Na3AsS4 [Pmn21]; HSE06 (remark: doubtful: two programs disagree under PBEsol); real part of the complex refractive index at 193 nm: 2.042